Simulation summary

compound  symmetry  case  method  remark  result  experiment
V2Ta3Si4  P21/c  -  HSE06  -  DOS within ~0.4 eV of EF 0.474 states/eV per atom  -
As4CaCu4MgSr2  C2/m  lattice parameters set to Sr2CaMgCu4P4 values  HSE06  -  DOS within ~0.4 eV of EF 0.068 states/eV per atom  -
Fe6In2SnPb3  Imm2  at 6 GPa  r²SCAN+rVV10  not the ground state  DOS within ~0.4 eV of EF 0.500 states/eV per atom; spin polarization ratio near the Fermi energy -26.22 %; maximum local spin moment 2.510 μ_B  -
vanadium(II) sulfide  P6_3mc  90-degree spiral spin configuration  WC  -  DOS within ~0.4 eV of EF 0.795 states/eV per atom; maximum local spin moment 1.849 μ_B; energy relative to the ferromagnetically initialized solution -7.281 meV per V atom  -
GeHfRu  Pnma  -1% equibiaxial strain in (100)  HSE06  -  DOS within ~0.4 eV of EF 0.200 states/eV per atom  -
O3PbRu  Pnma  at 4 gigapascals  HSE06  doubtful: the cell isn't fully relaxed  DOS within ~0.4 eV of EF 0.182 states/eV per atom; spin polarization ratio near the Fermi energy -98.82 %; maximum local spin moment 1.229 μ_B  -
Cu15Pt  P-6m2  -  LDA  -  DOS within ~0.4 eV of EF 0.351 states/eV per atom  -
FePt5  Cmmm  opposite spins on successive (110) layers  N12  -  DOS within ~0.4 eV of EF 1.143 states/eV per atom; maximum local spin moment 3.056 μ_B  -
triiron boride  I-42m  (100) biaxial strain, ε∥ = -3.6%, ε⊥ = 0  r2SCAN  -  DOS within ~0.4 eV of EF 0.556 states/eV per atom; spin polarization ratio near the Fermi energy -19.97 %; maximum local spin moment 2.226 μ_B  -
CoPdAu2In  P3m1  -  mTASK  -  DOS within ~0.4 eV of EF 0.427 states/eV per atom; maximum local spin moment 2.291 μ_B  -
FeHfInRh  P-42m  -  PBEsol  -  DOS within ~0.4 eV of EF 0.482 states/eV per atom; relative energy E_rel (reference: F-43m ordering) -6.121 meV/atom  -
ordered Nb3Al0.5Ga0.5  P-4m2  -  PBEsol  -  DOS within ~0.4 eV of EF 1.227 states/eV per atom  -
AlIrO4  I4_1md  uniaxially strained by +2% along [110]  MN15-L  -  DOS within ~0.4 eV of EF 0.286 states/eV per atom  -
W3GaC2  P63/mmc  -2.4% biaxial strain in the (0001) plane, other dimensions held  TASK  -  DOS within ~0.4 eV of EF 0.559 states/eV per atom  -
Sc4CoNi3Ga8  Cm  -  SG4  -  DOS within ~0.4 eV of EF 0.515 states/eV per atom  -
AgCu2Ni3  P-3m1  -  HSE06  -  DOS within ~0.4 eV of EF 0.246 states/eV per atom; spin polarization ratio near the Fermi energy 0.39 %; maximum local spin moment 0.943 μ_B  -
CuAu-I-type MnPt  -  uniaxially strained by +2.25% along [100]  LDA  doubtful: the run may have ended in a false, metastable or unconverged electronic or spin state  DOS within ~0.4 eV of EF 0.749 states/eV per atom; maximum local spin moment 3.281 μ_B  unstrained MnPt (P4/mmm): ordered moment = 4.3 μB (for Mn, neutron diffraction)
Pd20AgAu3  I4/mmm  -  r2SCAN  -  DOS within ~0.4 eV of EF 1.384 states/eV per atom  -
NiP3Si2  Cm  Imm2-type ordering  LDA  -  DOS within ~0.4 eV of EF 0.263 states/eV per atom  -
In2Ir  Fddd  uniaxially strained by -1.5% along [100]  HSE06  -  DOS within ~0.4 eV of EF 0.393 states/eV per atom; strain energy 2.063 meV/atom; tension-positive uniaxial stress -2.158 GPa  -
HfMo3Se2Te6  P3m1  -  rev-vdW-DF2  -  DOS within ~0.4 eV of EF 0.283 states/eV per atom  -
Li2NbO8Ti3  P4_332  -  OFR2  -  DOS within ~0.4 eV of EF 0.405 states/eV per atom  -
Pt3Se6Te2V  P3m1  uniaxial strain ∥ [11-20]: +2%, transverse dimensions constant  r²SCAN+D3(BJ)  doubtful: the cells may differ in a second way, such as a distortion that only some of them made, so their differences needn't come from the stated change  DOS within ~0.4 eV of EF 0.348 states/eV per atom  -
Ba6O15Zn5  R32  -  TASK  doubtful: a missing or small moment may come from starting with too little spin, or none  DOS within ~0.4 eV of EF 1.054 states/eV per atom  -